At the r²SCAN-D4//ωB97X-D3(BJ) level, the unimolecular gas-phase decomposition of Rh(CO)$_{2}$(NO) to Rh(CO)(NO) + CO (remark: not checked against measurements) shows a bond dissociation energy at 0 K of 1.34 eV.